Compound  System  Method  Remark  Thermochemical threshold Eth(0 K) [eV]
the gas-phase dissociative ionization e⁻ + BMe2(OAc) → BMe2⁺ + OAc + 2 e⁻  -  ωB97M-V//ωB97X-D3(BJ)  not checked against measurements  11.70
gas-phase electron-impact dissociative ionization e + RuOBr3 → RuOBr2⁺ + Br + 2e  -  ωB97M-V//ωB97X-D3(BJ)  not checked against measurements  11.28
Cl-loss channel forming SiCl3OSiCl2⁻ in DEA to gaseous (SiCl3)2O  parent molecule: hexachlorodisiloxane  B2GP-PLYP-D3(BJ)//ωB97X-D3(BJ)  not checked against measurements  1.77
gas-phase dissociative electron attachment e⁻ + SiH3(OPh) → SiH2(OPh)⁻ + H  -  r2SCAN-D4//ωB97X-D3(BJ)  not checked against measurements  2.15
gas-phase dissociative electron attachment e⁻ + ZnEt(nPr) → Zn(nPr) + C2H5⁻  -  PBE0-D3(BJ)//ωB97X-D3(BJ)  not checked against measurements  3.06
the gas-phase ion-pair formation e⁻ + MoCl5(NMe3) → MoCl5⁻ + NMe3⁺ + e⁻  -  ωB97M-V//ωB97X-D3(BJ)  not checked against measurements  4.22
the gas-phase dissociative electron attachment e⁻ + AlOF → AlF + O⁻  -  r2SCAN-D4//ωB97X-D3(BJ)  not checked against measurements  2.85
gas-phase dissociative electron attachment e⁻ + GaH2(NMe2) → GaH2⁻ + NMe2  -  B2GP-PLYP-D3(BJ)//ωB97X-D3(BJ)  not checked against measurements  2.45
dissociative attachment process e + CoOBr2 → O⁻ + CoBr2 in the gas phase  -  CCSD(T)//ωB97X-D3(BJ)  not checked against measurements; some of this molecule's thresholds have a large triples correction  0.71
the gas-phase dissociative electron attachment e⁻ + GeO → Ge⁻ + O  -  CCSD(T)//ωB97X-D3(BJ)  not checked against measurements  5.52
the gas-phase dissociative electron attachment e⁻ + SnCl(NMe2)2 → Sn(NMe2)2⁻ + Cl  -  PBE0-D3(BJ)//ωB97X-D3(BJ)  not checked against measurements  1.90
the gas-phase dissociative electron attachment e⁻ + GaFCl → GaCl + F⁻  -  r2SCAN-D4//ωB97X-D3(BJ)  not checked against measurements  -0.02
the gas-phase dissociative ionization e⁻ + ZrF(OH) → ZrF + OH⁺ + 2 e⁻  -  PBE0-D3(BJ)//ωB97X-D3(BJ)  not checked against measurements; a ground state's spin is unsure  18.57
the gas-phase dissociative electron attachment e⁻ + MoF2Cl3 → MoF2Cl2 + Cl⁻  -  B2GP-PLYP-D3(BJ)//ωB97X-D3(BJ)  not checked against measurements  -1.14
gas-phase dissociative electron attachment e⁻ + BCl2(NHtBu) → BCl(NHtBu) + Cl⁻  -  B2GP-PLYP-D3(BJ)//ωB97X-D3(BJ)  not checked against measurements  1.53
the gas-phase dissociative electron attachment e⁻ + PH3 → PH2⁻ + H  -  r2SCAN-D4//ωB97X-D3(BJ)  not checked against measurements  2.23
gas-phase dissociative ionization e⁻ + HfCl(NMe2) → Hf(NMe2)⁺ + Cl + 2 e⁻  -  CCSD(T)//ωB97X-D3(BJ)  not checked against measurements; the spin-orbit correction may lower a closed shell slightly too much; spin-contaminated  11.20
the gas-phase dissociative electron attachment e⁻ + SnEt3Cl → SnEt2Cl⁻ + C2H5  -  B2GP-PLYP-D3(BJ)//ωB97X-D3(BJ)  not checked against measurements  0.42
gas-phase dissociative ionization e⁻ + SiMe3(NH2) → SiMe2(NH2)⁺ + CH3 + 2 e⁻  -  ωB97M-V//ωB97X-D3(BJ)  not checked against measurements  9.51
the gas-phase dissociative electron attachment e⁻ + GaOCl → GaCl + O⁻  -  r2SCAN-D4//ωB97X-D3(BJ)  not checked against measurements  1.76
the gas-phase ion-pair formation e⁻ + Hf(NH2)3(NMe2) → Hf(NH2)3⁺ + NMe2⁻ + e⁻  -  ωB97M-V//ωB97X-D3(BJ)  not checked against measurements  9.37
gas-phase dissociative ionization e⁻ + Te(OMe) → Te⁺ + OCH3 + 2 e⁻  -  CCSD(T)//ωB97X-D3(BJ)  not checked against measurements  11.00
gas-phase electron-impact dissociative ionization CaBr2 + e⁻ → Br⁺ + CaBr + 2e⁻  -  B2GP-PLYP-D3(BJ)//ωB97X-D3(BJ)  not checked against measurements  15.91
the gas-phase dissociative electron attachment e⁻ + ZnMeCl → ZnCl + CH3⁻  -  PBE0-D3(BJ)//ωB97X-D3(BJ)  not checked against measurements  3.17
OH⁻ formation from gaseous SnCl(OH)3 by electron-induced ion-pair dissociation, leaving SnCl(OH)2⁺  -  CCSD(T)//ωB97X-D3(BJ)  not checked against measurements  10.29
gas-phase dissociative electron attachment e⁻ + InMe2F → InMe2⁻ + F  -  PBE0-D3(BJ)//ωB97X-D3(BJ)  not checked against measurements  3.90
gas-phase EI fragmentation pathway AlH(OH2) + e⁻ → [AlH]⁺ + H2O + 2e⁻  -  r2SCAN-D4//ωB97X-D3(BJ)  not checked against measurements; a structure keeps a stray imaginary mode  8.45
gas-phase electron-impact dissociative ionization e + CFClBr → CFCl⁺ + Br + 2e  -  r2SCAN-D4//ωB97X-D3(BJ)  not checked against measurements  12.01
gas-phase electron-impact dissociative ionization e + BiI3 → BiI2⁺ + I + 2e  -  B2GP-PLYP-D3(BJ)//ωB97X-D3(BJ)  not checked against measurements  9.63
gas-phase dissociative ionization e⁻ + ZnH(OEt) → ZnH⁺ + OEt + 2 e⁻  -  ωB97M-V//ωB97X-D3(BJ)  not checked against measurements; a structure keeps a stray imaginary mode  11.47
gas-phase dissociative electron attachment e⁻ + Te(OH)(OEt) → Te(OEt) + OH⁻  -  CCSD(T)//ωB97X-D3(BJ)  not checked against measurements  1.14
gas-phase ion-pair formation e⁻ + SiMe2(OtBu) → SiMe(OtBu)⁺ + CH3⁻ + e⁻  -  ωB97M-V//ωB97X-D3(BJ)  not checked against measurements  9.64